Simulation summary

Within transition-state theory on HSE06-D3(BJ)//r2SCAN+rVV10, the reaction O-Al(iBu)2* + H2O → O-Al(iBu)(OH)* + isobutane (co-reactant's ligand exchange; following O-H* + Al(iBu)3 → O-Al(iBu)2* + isobutane; the grafted Al is bonded to one O and one OH of the surface) on α-Al2O3(0001) bearing 15.3 bridging OH per nm² (hydroxylated) (cell area 1.37 nm²) (remark: r2SCAN+rVV10 missed its lab check on barriers) is found to have a log10 of the reaction rate per free site (s⁻¹) from the gas phase at 1 Torr and 100 °C of -1.2, a log10 of the reaction rate per free site (s⁻¹) from the gas phase at 1 Torr and 200 °C of -0.5, a log10 of the reaction rate per free site (s⁻¹) from the gas phase at 1 Torr and 300 °C of -0.1, a log10 of the reaction rate per free site (s⁻¹) from the gas phase at 1 Torr and 400 °C of 0.2, a log10 k for the surface reaction of the adsorbed reactant (k in s⁻¹, 100 °C) of 0.8 and a log10 k for the surface reaction of the adsorbed reactant (k in s⁻¹, 200 °C) of 3.2.
Within DFT (r2SCAN), bulk ZnSe (F-43m) in which 1.56% of the selenium sites are occupied by chlorine (impurity density 3.4×10²⁰ cm⁻³) (periodic neutral impurities, r2SCAN lattice of the undoped host, spin-orbit coupling neglected) (remark: not checked against measurements) is found to have a band velocity at the Fermi surface normalized to the undoped band's (corrected for the dopant array's band folding) of 0.98, a spectral weight of the band crossing E_F after unfolding of 94 %, a Cl contribution to the band at the Fermi level of 1.6 % and a replaced-atom character of the undoped band at the Fermi surface of 0.9 %.
Within r2SCAN-D4//ωB97X-D3(BJ), the gas-phase dissociative ionization e⁻ + Cr(CO)4(SMe2) → Cr(CO)3(SMe2)⁺ + CO + 2 e⁻ (remark: not checked against measurements; a ground state's spin is unsure) is found to have a minimum energy thermochemically required for the reaction at 0 K of 8.70 eV.
Within hybrid DFT (HSE06), Tc on Ga's site in InGaZnO4 in P2/m (Ga and Zn ordered in rows, charge 0, spin 2, about Cs symmetry, nucleus: In with 6 O at 2.14 to 2.22 Å, 3.64 Å from the atom with the most spin, mean of 2 alike) is found to have an indium-115 quadrupole coupling constant eQV_zz/h of 157 MHz, an asymmetry parameter η of 0.89, a Voronoi spin population of the atom of 0.005 electrons, a local s-channel spin population (PAW-sphere projection) of 0.003 electrons, a p-projected spin magnetization within the atom's PAW sphere of 0.002 electrons and an atomic d spin population ρ_d (PAW sphere) of 0.001 electrons.
a Ge dangling bond with two Ge and one Si back-bond near the SiO2/Si0.25Ge0.75(001) interface, the Si0.25Ge0.75 relaxed (0.5 Å into the Si0.25Ge0.75 from interface 2, total charge 0, reaction: Ge• + H2O → Ge-OH + H) was studied in DFT (r2SCAN) (remark: one path at one site in one model; the released atom ends up bonded, not free; an end point may not be fully relaxed; more than one step, with one saddle converged; the path dips below its end; only H's modes are counted; not checked against measurements), where its zero-point vibrational energy (ZPVE) correction to the forward barrier height, with H equals -0.215 eV, its ZPE correction to the forward barrier (D) equals -0.152 eV, its ΔZPE of the reverse barrier with hydrogen equals -0.030 eV, its ΔZPE‡_rev (D) equals -0.021 eV, its zero-point energy correction to the reaction energy, with hydrogen equals -0.185 eV and its ΔZPE of reaction for D equals -0.131 eV.
Within RPBE//rev-vdW-DF2, the reaction Pt(CH3)3(Cp)* → Pt(CH3)3* + (Cp)* on Pt(111) (remark: this method puts whole depositions too far uphill) is found to have a surface reaction energy ΔE, each adsorbate in its own cell of -1.78 eV.
Within r2SCAN+rVV10, a C atom (bonded to 3 H and C; one of 9 alike) of intact adsorbed Ta(NtBu)(NEt2)3 on adsorbate-free Ir(111) (at a coverage of 0.63/nm²) is found to have a minimum C–H bond length of 1.08 Å, a length of the longest carbon–hydrogen bond of 1.09 Å, a bonded C–C distance of 1.52 Å and a height z (z = 0 at the top heavy atom of the adsorbate-free surface) of 4.1 Å.
Within DFT (r2SCAN), an O atom (bonded to 1 In and 2 Ga; 3.43 Å from the defect) at an O vacancy holding two H (charge +2; as one H on metal and a hydroxyl; the missing O was bonded to 2 In and 2 Ga; nearest metals Ga at 2.0 Å, In at 2.3 Å, Ga at 2.3 Å, In at 3.0 Å and In at 3.3 Å) in amorphous InGaO_x (In/Ga = 1/1) (remark: such values missed their lab check; a learned potential made the glass) is found to have an oxygen-17 quadrupolar coupling C_Q of 5.75 MHz and an electric field gradient asymmetry parameter of 0.39.
Bi_Ga in beta-gallia (charge +1, spin 1/2, on the Ga site with 6 O at a mean 2.00 Å, about Cs symmetry, nucleus: Ga with 6 O at 1.93 to 2.09 Å, 5.52 Å from the atom with the most spin, mean of 2 alike) was studied in PBEsol on HSE06 geometries, where its ⁶⁹Ga quadrupolar coupling constant C_Q equals 11.4 MHz and its Voronoi spin population of the atom equals 0.001 electrons.
Within DD-RSH-CAM, Sb_Se in ordered Mg0.5Zn0.5Se in P-4m2 (chemically ordered alloy) (remark: a further charge may be stable; this method missed its lab check) is found to have a highest thermodynamically stable charge state of 3 e and a lowest stable defect charge state of -1 e.
the gas-phase ligand-exchange reaction PtHCl(CO)2 + BH3 → PtH2(CO)2 + BH2Cl was studied in ωB97M-V//ωB97X-D3(BJ) (remark: not checked against measurements), where its enthalpy change from reactants to products at 298 K equals -57.2 kJ mol⁻¹, its Gibbs free energy of reaction at 100 °C and 1 bar equals -61.7 kJ mol⁻¹, its Gibbs free energy of reaction at 200 °C and 1 bar equals -63.2 kJ mol⁻¹, its Gibbs free energy of reaction at 300 °C and 1 bar equals -64.7 kJ mol⁻¹ and its Gibbs free energy of reaction at 400 °C and 1 bar equals -66.3 kJ mol⁻¹.
Within PBEsol on HSE06 geometries, H_i–Ag_Si in elemental silicon (charge 0, spin 1, about C3v symmetry, nucleus: Ag with 1 H at 1.96 Å and 3 Si at 2.43 to 2.44 Å, part of the defect, 2.43 Å from the atom with the most spin) (remark: not fully relaxed) is found to have a Voronoi spin population of the atom of 0.223 electrons.
Within r2SCAN+rVV10, the band of the bend of OH bonded to Si (mixed with the C-C stretch of CH3 bonded to C; the lower in wavenumber of 2 such; 2 modes per cell) at the reacting site after the step O-SiMe3* + SiH2(NEt2)2 → O-SiH2(NEt2)* + SiMe3(NEt2) (earlier: SiMe3(NMe2) binds at O-H and loses NMe2 as HNMe2) on α-cristobalite SiO2(101) with 4.9 single silanols per nm² (1.6 nm² cell) (remark: not checked against measurements; the product may have lower forms) is found to have a per-cell infrared absorption intensity for light polarized normal to the surface of 50 km/mol.
Within optB86b-vdW on r2SCAN geometries, Pt_Mo in molybdenum monocarbide in P-6m2 (remark: not checked against measurements) is found to have a Pt impurity formation energy, referenced to bulk Pt and bulk Mo of 2.80 eV.
the Si(GeH3)3-GeH3 + HF2⁻ + NH4⁺ reaction (aqueous, Si-Ge cleavage, SiGe cluster model) (microsolvated by 3 additional H2O, c(preassociated etchant) = 1 mol/L, direct path without an adduct) was studied in ωB97M-V/SMD//B3LYP-D4 (remark: this method missed its lab check; ωB97M-V's barriers for Ge and SiGe are far above those from measured etch rates), where its gas-phase electronic contribution to ΔG‡ at 25 °C equals 80.4 kJ mol⁻¹, its implicit solvation contribution to the free energy barrier at 25 °C equals -26.6 kJ mol⁻¹, its ZPE contribution to ΔG‡ at 25 °C equals 0.0 kJ mol⁻¹, its ΔH_therm contribution to ΔG‡(25 °C) equals 0.7 kJ mol⁻¹ and its ΔG‡ − ΔH‡ at 25 °C (entropic term, −TΔS‡) equals 54.4 kJ mol⁻¹.
An ordered monolayer of the phosphonic acid C8H19O3P (R-PO(OH)2 → RPO3H* + H*, R = octyl, H* on a surface anion) on bare RuO2(110) (3.4 molecules per nm², 2 per cell) was studied in rev-vdW-DF2 (remark: not checked against measurements; r2SCAN+rVV10's magnetism here may be an artefact; without spin, though the layer may be magnetic), where its reaction energy per molecule relative to the uncoated surface and gas-phase molecules (negative = favorable) equals -3.60 eV and its monolayer formation energy per unit area from the uncoated surface and the gas (negative if favourable) equals -12.2 eV/nm².
Within rev-vdW-DF2 on r2SCAN+rVV10 geometries, one He atom in amorphous TiSi2O6 (at one cell's bottleneck, in a ring of 2 Ti, 4 Si and 6 O atoms, centred 2 Å from the nearest atom of the undisturbed glass, closest contact He to O 2.32 Å) (remark: not checked against measurements; a learned potential made the glass; counted from a lower form of the glass) is found to have an E_a for diffusion (highest transition state on the easiest route through the glass vs. the most stable site) of 0.38 eV.
Within rev-vdW-DF2//r2SCAN+rVV10, initially bare tetragonal SrTiO3(001), SrO-ended, after replacing 9.9 O per nm² by S (1.21 nm² supercell) (remark: the slab may be too thin; this coverage is unstable against its neighbours, or a lower structure was missed) is found to have a shift of the vacuum level from the unmodified surface, relative to the potential deep in the slab of 3.04 eV.
Ni(iPr-dad)2 adsorbed on Al/Ni-terminated NiAl(110) precovered with 0.6 iPr-dad per nm² (1.64 nm² cell, iPr-dad: 1,4-diisopropyl-1,4-diazabutadiene) was studied in rev-vdW-DF2, where its q_Bader(ads) equals 0.04 e, its adsorption-induced work function change equals -0.57 eV and its wavenumber of the stiffest harmonic adsorbate mode equals 3095 cm-1.
the O-transfer step from adsorbed CF3C(O)2CC(CF3)O to the Rh(100) surface, CF3C(O)2CC(CF3)O* → CF3C(O)CC(CF3)O* + O* was studied in optB88-vdW//rev-vdW-DF2 (remark: the same calculation in rev-vdW-DF2 missed its lab check), where its activation energy from the adsorbed reactant equals 0.16 eV.
the gas-phase abstraction SiH(CH3)3 + NH2 → Si(CH3)3 + NH3 was studied in ωB97X-D3(BJ), where its Si–H bond distance (reacting bond, first reactant) equals 1.49 Å, its Mayer bond order (MBO) of the reactive Si–H bond in the first reactant equals 0.94 and its q(Si) (Hirshfeld, reactant 1) equals 0.36 e.
Within PBEsol (partly with r2SCAN force constants) + T-matrix and Boltzmann transport, Ge_Al in aluminium antimonide (charge state -1, off-site Ge (interstitial–vacancy-like), free-carrier scattering neglected, defect concentration 1×10²⁰ cm⁻³) (remark: the same calculation in r2SCAN missed its lab check on dopants that give free carriers; from a small supercell, whose images affect the defect strongly) is found to have a mean rate of pure mass-difference scattering of phonons by defects at 0.5 THz of 0.012 ns⁻¹, a mean rate of pure mass-difference scattering of phonons by defects at 1 THz of 0.33 ns⁻¹, a mean rate of pure mass-difference scattering of phonons by defects at 1.5 THz of 6.6 ns⁻¹, a mean rate of pure mass-difference scattering of phonons by defects at 2 THz of 9.2 ns⁻¹ and a mean rate of pure mass-difference scattering of phonons by defects at 3 THz of 2.3 ns⁻¹.
perovskite BaZrO3 with 1 Sc for Zr and 1 Ta for Zr in 8 formula units (lowest arrangement found, stress-free, space group P2/m, pseudocubic axes a ≤ b ≤ c) was studied in DFT-LDA (remark: the same calculation in PBEsol on the r2SCAN+rVV10 structure missed its lab check; its symmetry isn't settled), where its optical dielectric constant ε_opt (E ∥ a) equals 4.95, its ε_∞ (E ∥ b) equals 4.94 and its high-frequency dielectric constant along c equals 5.00.
Within r2SCAN+rVV10 on rev-vdW-DF2 geometries, an ordered monolayer of the carboxylic acid C12H25NO2 (R-COOH → RCOO* + ½ H2, R = 11-aminoundecyl) on bare Ni(111) substrate (coverage 4.81 molecules nm⁻², 1 per surface cell) (remark: not checked against measurements; uncertain by about 0.2 μB) is found to have a ΔM_spin of the FM slab upon adsorption of 0.0 μB per molecule.